Simulation summary

HSE06 predicts that the (010) face of GeSiS3 in P2_1/c, #14 (top layer S, then Ge, from the bulk band edges) has an ionization energy of 6.7 eV. r²SCAN with HSE06 band edges predicts that Al incorporated on the Mg sublattice (Al_Mg) in norsethite BaMg(CO3)2 in R-3c, #167 (remark: further charges may be stable) has a transition level above valence band (+1/0) of 5.08 eV and a transition level below conduction band (+1/0) of 1.20 eV. r²SCAN gives the (001) face of La2Al2Ge3 in C2/m, #12 (top layer La, then Ge) a work function of 2.4 eV. r²SCAN gives the (101) face of BaPd2O3 in I4_1/amd, #141 (top layer a half layer of Pd, then BaO) an outer atoms move out from slab middle (Pd) of -0.04 Å.